Computed values

PBE0-D3(BJ) on r2SCAN+rVV10 geometries run on Si₄O₅N₂ in non-crystalline form, one CO molecule, most favorable site in one cell, center to nearest glass atom 2.86 Å before insertion, shortest contact after insertion 2.70 Å for C–O (remark: not checked against measurements; a learned potential made the glass; for the intact gas, which may also react with the glass) finished: incorporation energy E_inc (free-gas reference, negative means bound) = -0.14 eV
DFT (r2SCAN) run on titanium tantalum nitride TiTaN₂ (No. 141), point defect Ru_Ta, alloy with an ordered atomic arrangement (remark: not checked against measurements) finished: dissolution energy of Ru with elemental bulk Ru and Ta as reference states = 2.77 eV
r2SCAN+rVV10 on rescaled r2SCAN geometries run on titanium silicide TiSi (No. 62), F bound to the Ti vacancy, F coordination: 3 Ti + 3 Si, incl. E_f of the Ti vacancy, μ_F from F₂(g), μ_Ti from elemental Ti (remark: not checked against measurements) finished: solution energy without ZPE correction = 1.42 eV, dissolution energy with r2SCAN zero-point correction = 1.43 eV
r2SCAN+rVV10 on r2SCAN geometries run on interstitial La in amorphous ZrO₂, q = +3, midgap Fermi level, mean over the most stable site in each supercell (remark: not checked against measurements; a learned potential made the glass) finished: dissolution energy relative to bulk La = -6.36 eV, solution energy relative to a free La atom = -10.58 eV
rev-vdW-DF2 on r2SCAN+rVV10 geometries run on Si₃N₄ in non-crystalline form, one Ne atom, most favorable site in one cell, center to nearest glass atom 2.59 Å before insertion, shortest contact after insertion 2.63 Å for Ne–N (remark: not checked against measurements; a learned potential made the glass) finished: incorporation energy E_inc (free-gas reference, negative means bound) = 0.29 eV
DFT (r2SCAN) run on Al₃Sc intermetallic (No. 221), point defect Ge_Sc, chemical-potential range limited by precipitation of the pure elements or by vacancies forming spontaneously, without other compounds as competing phases (remark: not checked against measurements) finished: heat of solution of bulk germanium at the Al-rich limit = 1.56 eV, heat of solution of bulk germanium at the Sc-rich limit = 3.53 eV
DFT (r2SCAN) run on Ru (No. 194), one nitrogen atom captured by a single vacancy, nitrogen uptake from NH₃ with H₂ evolution, at a site bordered by 3 Ru, counting the cost of creating the vacancy (remark: not checked against measurements) finished: solution energy without ZPE correction = 4.39 eV, solution energy E_sol including zero-point energy = 3.95 eV
rev-vdW-DF2 on r2SCAN+rVV10 geometries run on organosilicate glass (SiCOH) with two methyl groups to three Si (modelled as Si27C18O45H54), one NH3 molecule, at one cell's lowest site, centred 3.16 Å from the nearest atom of the undisturbed glass, closest contact H to O 2.34 Å (remark: not checked against measurements; the glass is a bond-switching model) finished: incorporation energy E_inc (free-gas reference, negative means bound) = -0.41 eV
PBEsol on r2SCAN geometries run on an extra La atom in fluorosilicate glass (SiOF) with 7% F, charge +3, Fermi level at mid-gap, mean over cells' lowest sites (remark: not checked against measurements; the glass is a bond-switching model) finished: dissolution energy relative to bulk La = 0.68 eV, solution energy relative to a free La atom = -4.07 eV
RPBE on rescaled r2SCAN geometries run on Ni₃Al intermetallic (No. 221), Cl bound to the Ni vacancy, Cl coordinated by 4 Ni and 4 Al, vacancy formation energy included, Cl from HCl releasing H₂, removed Ni referenced to elemental Ni (remark: not checked against measurements; run without spin, though r2SCAN would give the crystal moments) finished: solution energy without ZPE correction = 3.26 eV, dissolution energy with r2SCAN zero-point correction = 3.26 eV
rev-vdW-DF2 on r2SCAN+rVV10 geometries run on normal-density amorphous SiO₂ generated by bond switching, one He atom, most favorable site in one cell, center to nearest glass atom 3.05 Å before insertion, shortest contact after insertion 3.06 Å for He–O (remark: not checked against measurements; the glass is a bond-switching model) finished: incorporation energy E_inc (free-gas reference, negative means bound) = -0.06 eV
DFT (r2SCAN) run on NiSi (Pnma), Pd on Ni's site (remark: not checked against measurements) finished: dissolution energy of Pd with elemental bulk Pd and Ni as reference states = 0.23 eV
DFT (r2SCAN) run on titanium silicide TiSi₂ (No. 70), point defect Ru_Ti (remark: not checked against measurements) finished: dissolution energy of Ru with elemental bulk Ru and Ti as reference states = 0.40 eV
r2SCAN+rVV10 run on amorphous HfSiO4, one He atom, at one cell's lowest site, centred 3.36 Å from the nearest atom of the undisturbed glass, closest contact He to O 3.36 Å (remark: not checked against measurements; a learned potential made the glass) finished: incorporation energy E_inc (free-gas reference, negative means bound) = -0.05 eV, zero-point energy correction to the solution energy = 0.01 eV
RPBE on r2SCAN geometries run on tantalum silicide TaSi₂ (No. 180), point defect W_Si, chemical-potential range limited by precipitation of the pure elements or by vacancies forming spontaneously, without other compounds as competing phases (remark: not checked against measurements) finished: heat of solution of bulk tungsten at the Ta-rich limit = 1.77 eV, heat of solution of bulk tungsten at the Si-rich limit = 2.44 eV
PBEsol on r2SCAN geometries run on tantalum nitride Ta₂N (No. 162), point defect Niᵢ (remark: not checked against measurements) finished: dissolution energy of Ni, referenced to bulk Ni = 3.24 eV
r2SCAN on r2SCAN+rVV10 geometries run on methyl-terminated OSG (SiCOH) with Me/Si ≈ 0.33 (Si₃₀C₁₀O₅₅H₃₀ cell), one CH4 molecule, most stable site in a single supercell, center 2.52 Å from the nearest unperturbed host atom, shortest guest–host distance d(H–H) = 2.38 Å (remark: not checked against measurements; the glass is a bond-switching model) finished: incorporation energy E_inc (free-gas reference, negative means bound) = -0.06 eV
PBEsol on rescaled r2SCAN geometries run on titanium silicide Ti₅Si₃ (No. 193), point defect Oᵢ, minimum-energy position, CN = 6 (O–Ti), via dissociation of H₂O into dissolved O and free H₂ (remark: not checked against measurements) finished: solution energy without ZPE correction = -3.06 eV, dissolution energy with r2SCAN zero-point correction = -3.30 eV
RPBE on r2SCAN geometries run on interstitial Al in amorphous Ru₇₀Ta₃₀, inserted into the largest voids, then relaxed, average over sites (remark: not checked against measurements; a learned potential made the glass) finished: dissolution energy relative to bulk Al = -0.68 eV, formation energy of the saddle-point configuration of the lowest-barrier hop, with μ_Al = E(bulk Al) = 0.54 eV
PBEsol on r2SCAN geometries run on an extra Mo atom in hydrogenated amorphous silicon nitride (SiN:H) with 20% H, charge 0, mean over cells' lowest sites (remark: not checked against measurements; the glass is a bond-switching model; the glass settled further in some cells; this method may prefer other sites) finished: dissolution energy relative to bulk Mo = 2.83 eV, solution energy relative to a free Mo atom = -4.29 eV
DFT (r2SCAN) run on NiAl intermetallic (No. 221), point defect Mo_Ni, chemical-potential range limited by precipitation of the pure elements or by vacancies forming spontaneously, without other compounds as competing phases (remark: not checked against measurements) finished: heat of solution of bulk molybdenum at the Ni-rich limit = 1.94 eV, heat of solution of bulk molybdenum at the Al-rich limit = 0.88 eV
PBEsol on r2SCAN geometries run on interstitial La in amorphous Ta₄N₅, inserted into the largest voids, then relaxed, average over sites (remark: not checked against measurements; a learned potential made the glass; the glass settled further at some sites) finished: dissolution energy relative to bulk La = -1.48 eV
PBEsol on r2SCAN geometries run on Ta2AlC (P63/mmc), interstitial Ru (remark: not checked against measurements) finished: dissolution energy of Ru, referenced to bulk Ru = 1.48 eV
optB86b-vdW on r2SCAN geometries run on titanium nitride Ti₂N (No. 136), point defect Ag_Ti (remark: not checked against measurements) finished: dissolution energy of Ag with elemental bulk Ag and Ti as reference states = 4.12 eV
PBEsol on r2SCAN geometries run on interstitial Cu in amorphous HfSiO₄, q = -1, midgap Fermi level, mean over the most stable site in each supercell (remark: not checked against measurements; a learned potential made the glass) finished: dissolution energy relative to bulk Cu = 3.06 eV, solution energy relative to a free Cu atom = -1.01 eV
RPBE on r2SCAN geometries run on molybdenum nitride Mo₂N (No. 141), point defect Al_N (remark: not checked against measurements; the host's order may not be its lowest; the perfect host can distort, which makes this less sure; the ideal crystal is unstable in this method) finished: Al impurity formation energy, referenced to bulk Al and N₂ = 4.78 eV
DD-PBE0 on r2SCAN geometries run on interstitial Al in amorphous Si₂N₂O, q = +1, midgap Fermi level, mean over the most stable site in each supercell (remark: not checked against measurements; a learned potential made the glass; the guest binds to a flaw of the glass in some cells; the glass settled further in some cells) finished: solution energy relative to a free Al atom = -3.63 eV
r2SCAN+rVV10 on r2SCAN geometries run on an extra Ba atom in organosilicate glass (SiCOH) with one methyl group to each Si, charge +1, Fermi level at mid-gap, mean over cells' lowest sites (remark: not checked against measurements; the glass is a bond-switching model) finished: dissolution energy relative to bulk Ba = -0.61 eV, solution energy relative to a free Ba atom = -2.81 eV
optB86b-vdW on r2SCAN geometries run on Rh (No. 225), point defect Ir_Rh (remark: not checked against measurements) finished: dissolution energy of Ir, referenced to bulk Ir = -0.09 eV
RPBE on r2SCAN geometries run on molybdenum phosphide MoP (No. 187), point defect Ru_Mo (remark: not checked against measurements) finished: dissolution energy of Ru with elemental bulk Ru and Mo as reference states = 0.84 eV
optB86b-vdW on r2SCAN geometries run on HfN (Fm-3m), Zn on Hf's site, rich limits set by the pure elements or spontaneous vacancies, ignoring other compounds (remark: not checked against measurements) finished: heat of solution of bulk zinc at the Hf-rich limit = 3.13 eV, heat of solution of bulk zinc at the N-rich limit = 1.47 eV
DFT (r2SCAN) run on an extra Cu atom in amorphous Si3N4, charge -1, Fermi level at mid-gap, mean over cells' lowest sites (remark: not checked against measurements; a learned potential made the glass; the guest binds to a flaw of the glass in some cells) finished: dissolution energy relative to bulk Cu = 1.57 eV, solution energy relative to a free Cu atom = -2.32 eV